Calculated properties

Task: estimate the r2SCAN shifted to the HSE06 gap result for Pb6In10S21 (C2/m).
Answer: refractive index at 589 nm (nearly perpendicular to the ab plane) 3.27, refractive index at 589 nm (along b) 3.42 and refractive index at 589 nm (at 7° from a) 3.43

Measurements on WO3 (amorphous) find a refractive index of 2.5 (film, at 500 nm, effective index, CVD at 200 C on Si(111), as-deposited, possibly off-stoichiometric, ellipsometry).
Task: estimate the r2SCAN shifted to the HSE06 gap result for tungstic oxide (P2₁/c).
Answer: refractive index at 589 nm (at 4° from a) 2.29, refractive index at 589 nm (along b) 2.32 and refractive index at 589 nm (nearly perpendicular to the ab plane) 2.44

Q: What does r2SCAN shifted to the HSE06 gap give for IrPdAgF₆ (P4₂nm)?
A: The refractive index at 589 nm (across c) is 1.17 and the refractive index at 589 nm (along c) is 1.74.

Q: What does r2SCAN shifted to the HSE06 gap give for KAcN₄H₈ (C2/c)?
A: The refractive index at 589 nm (at 48° from a) is 1.64, the refractive index at 589 nm (at 15° from c) is 1.67 and the refractive index at 589 nm (along b) is 1.69.

Q: What does r2SCAN+rVV10 shifted to the HSE06 gap give for GaAgTeSe (I2₁2₁2₁)?
A: The refractive index at 589 nm (along a) is 3.25, the refractive index at 589 nm (along b) is 3.29 and the refractive index at 589 nm (along c) is 3.20.

Task: estimate the r2SCAN shifted to the HSE06 gap result for BiLaCa₂O₆ (R3̄).
Answer: refractive index at 589 nm (across c) 2.03 and refractive index at 589 nm (along c) 2.02

Task: estimate the r2SCAN+rVV10 shifted to the HSE06 gap result for C₁₄H₁₉NO₂ (P2₁).
Answer: refractive index at 589 nm (along b) 1.64, refractive index at 589 nm (at 5° from a) 1.64 and refractive index at 589 nm (nearly perpendicular to the ab plane) 1.82

Q: What does r2SCAN+rVV10 shifted to the HSE06 gap give for PdCs₂TeS (Imm2)?
A: The refractive index at 589 nm (along a) is 3.36, the refractive index at 589 nm (along b) is 2.20 and the refractive index at 589 nm (along c) is 2.64.